First-principles data

CO2 on the (0001) surface of θ-TaN with a full NH layer in the positions of the next N, not dissociated, surface concentration 1.12E14 cm-2; r2SCAN+rVV10 (remark: an idealized termination); nearest nonbonded approach of adsorbate O to surface H: 2.44 Å; largest change in C–O bond distance upon adsorption: 0.001 Å